We ran r2SCAN+rVV10 on bilayer h-BN and found that its normal stiffness is 101 GPa/nm, its interlayer shear force constant per unit area is 15.9 GPa/nm and its interlayer distance between facing atomic planes is 3.30 angstrom.